| compound | symmetry | method | result |
|---|---|---|---|
| trigonal AgVWO6 | P-31c | r2SCAN shifted to the HSE06 gap | refractive index in the long-wavelength limit 2.83; optical dielectric constant 8.03; n at 589 nm 3.82; long-wavelength birefringence 0.061; birefringence at a wavelength of 589 nm 0.056; energy at which direct absorption first reaches 1 per micrometre 1.69 eV |
| Mo2CuGa5 | P-4m2 | r2SCAN | real part of the dielectric constant at a wavelength of 633 nm 21; absorptive part ε2 of the complex permittivity for 633 nm light 17 |
| La6ScMg5 | Cmmm | r2SCAN | real part of the dielectric constant at a wavelength of 633 nm -7.1; absorptive part ε2 of the complex permittivity for 633 nm light 19 |
| triclinic CaLaFeSbO6 | P1 | r2SCAN+U | electron effective mass 0.55 mₑ |